First-principles data

HSE gives Ti on Hf's site next to interstitial N in monoclinic HfO2 (P21/c) (remark: a lower state of Ti_Hf–N_i(-4) may be missing; Ti_Hf–N_i can rearrange into a lower defect; N_i(-3) can rearrange into a lower defect; the host may rearrange around N_i(-3); N_i can rearrange into a lower defect) an E_bind for Fermi level at the conduction band minimum (positive = bound) of -0.61 eV.